r2SCAN predicts that COSc₂ (space group R3̄m) has a volume of 12 Å³ per atom. HSE06 predicts that CaI₈Pb₃ (space group R3̄m) has a theoretical least direct gap of 3.03 eV.